According to r2SCAN+D3(BJ), Au2GeTe3 [Cmc21] (on the lattice of Au2SiTe3) (remark: without LO-TO splitting) has a top zone-centre optical mode of 245 cm-1.
According to r²SCAN, tetragonal Li6S2Se [I4/mmm] (under biaxial strain of +1.5% in the (001) plane, other dimensions fixed) (remark: without LO-TO splitting) has a top zone-centre optical mode of 474 cm-1.